Calculated properties

Task: estimate the r2SCAN-D4//ωB97X-D3(BJ) result for the gas-phase bond fission of Si<sub>2</sub>H<sub>5</sub>Cl yielding SiH<sub>2</sub>ClSiH<sub>2</sub> + H (parent molecule: chlorodisilane) (remark: not checked against measurements).
Answer: bond strength (BDE, 0 K) 3.57 eV

Task: estimate the transition-state theory on optB88-vdW//r2SCAN+rVV10 result for the reaction nPrCOOH → C4H7O2* + H* (by O-H scission, opening one of the surface's Si-N bonds; nPrCOOH = butanoic acid) on amorphous Si<sub>3</sub>N<sub>4</sub> with 4.3×10¹⁴ cm⁻² NH<sub>2</sub> and 4.3×10¹⁴ cm⁻² NH (1.16 nm² cell, gas at 10 Pa) (remark: r2SCAN+rVV10 missed its lab check on sticking probabilities; its edge-sharing tetrahedra may be unusually reactive; one patch of a glass that a learned potential made; the product can fall back, so it assumes a further step that takes 1 s; the slab has a lower form; with estimated vibrations).
Answer: log10 of the net rate per site in s⁻¹ at 150 °C, ignoring competing reactions 0.2, log10 of the net rate per site in s⁻¹ at 250 °C, ignoring competing reactions -2.4, log10 of the net rate per site in s⁻¹ at 350 °C, ignoring competing reactions -4.3 and log10 of the net rate per site in s⁻¹ at 450 °C, ignoring competing reactions -5.6

Q: What does B2GP-PLYP-D3(BJ)//ωB97X-D3(BJ) give for the gas-phase dissociative electron attachment e⁻ + IrCl2(NH2) → IrCl2⁻ + NH2 (remark: not checked against measurements)?
A: The reaction threshold energy from thermochemistry at 0 K is -0.21 eV.

Task: estimate the rev-vdW-DF2//r2SCAN+rVV10 result for the reaction MoO2Cl2 → MoO2Cl2* (in which the surface's O-Si bond parts) at a full inhibitor layer of (dimethylamino)trimethylsilane (bound by SiMe3(NMe2) → SiC3H9* + C2H6N*; 0.7 per nm²) on dried amorphous SiO<sub>2</sub> with 1.4 × 10¹⁴ free OH/cm² and strained, exposed surface Si (1.45 nm² cell) (remark: not checked against measurements; an unconfirmed saddle; one patch of a glass that a learned potential made; the slab has a lower form).
Answer: apparent barrier (transition state vs. separated reactants) 0.05 eV and activation energy from the adsorbed state 0.80 eV

Q: What does DFT-r2SCAN give for an O atom (bonded to 2 In and 1 Ga; 3.19 Å from the defect) at an O vacancy holding one H (charge -1; as H on metal; the missing O was bonded to 1 In, 2 Ga and 1 Zn; nearest metals Ga at 1.8 Å, Ga at 2.1 Å, In at 2.3 Å, Zn at 2.4 Å and In at 3.7 Å) in InGaZnO<sub>4</sub> in the amorphous phase (remark: not checked against measurements; a learned potential made the glass; metals trap two of the electrons, and in HSE06 such forms are almost never as stable as charge +1; without the cell's charged background, about 0.2 eV higher per unit of positive charge; with the core hole its sign may differ)?
A: The initial-state O 1s core-level binding energy shift relative to the O average in the defect-free film is 0.04 eV and the initial-state O 1s core-level shift (CLS) from the same atom's binding energy in the pristine structure is 0.20 eV.

Task: estimate the DFT-HSE06 result for an Os dopant on a Zr site (Os<sub>Zr</sub>) in monoclinic zirconium oxide [No. 14] (net spin 1 μB at charge -1 and 0 μB at charge -2) (remark: the host also self-traps holes; such energies were too low in their lab check).
Answer: vertical PL energy, valence band hole captured by the defect at q = -2 3.29 eV

Task: estimate the PBE0-D3(BJ)//ωB97X-D3(BJ) result for the gas-phase dissociation CF3CF2CH3 → C2F5 + CH3 (parent molecule: 1,1,1,2,2-pentafluoropropane) (remark: not checked against measurements).
Answer: bond strength (BDE, 0 K) 4.07 eV

Q: What does rev-vdW-DF2 give for Ir(cyclo[CCHCHCHCH])(cod) adsorbed on Ir(111) (cod: 1,5-cyclooctadiene)?
A: The net Bader charge of the adsorbate is 0.16 e, the adsorption-induced work function change at a coverage of one adsorbate per 1.61 nm² is -1.36 eV and the top harmonic vibrational frequency of the adsorbed species is 3102 cm^-1.